Calculations on the reaction HCl* → Cl* + H* on Si-terminated Mo3Si(110) precovered with 11.8 O per nm² (1.35 nm² cell) with rev-vdW-DF2 (remark: the layer has a lower arrangement that the search missed; the surface itself rearranges) yield a Cl-H distance in the transition state (breaking bond) of 1.56 Å, a magnitude of the transition state's imaginary frequency (rigid slab) of 950 cm-1, a net Bader charge on the adsorbate in the transition state of -0.29 e and a zero-point correction to the forward barrier of -0.10 eV.